Simulation summary

Crystal & Case & Method & Remark & Result \\
\hline
gaseous SnCl(NH2)3 & name: triamidochlorotin & binary-encounter-Bethe (BEB) theory on Hartree-Fock orbitals with an ωB97M-V threshold & not checked against measurements & total electron-impact ionization cross section at 10 eV 0.00446 Å²; total electron-impact ionization cross section at 12 eV 0.726 Å²; total electron-impact ionization cross section at 15 eV 2.30 Å² \\
gaseous InFI & name: fluoroiodoindium & binary-encounter-Bethe (BEB) theory on G0W0 levels//ωB97X-D3(BJ) & not checked against measurements & total electron-impact ionization cross section at 10 eV 0.0995 Å²; total electron-impact ionization cross section at 12 eV 0.988 Å²; total electron-impact ionization cross section at 15 eV 2.63 Å²; total electron-impact ionization cross section at 20 eV 5.00 Å²; total electron-impact ionization cross section at 30 eV 7.90 Å²; total electron-impact ionization cross section at 50 eV 10.2 Å² \\